When the Ag interstitial (Ag_i) in ordered In2Se1.5S1.5 (I4_1md, #109) is calculated with r2SCAN+rVV10 (remark: may include the filling of a band), the E_b of one added Ag atom is -0.33 eV.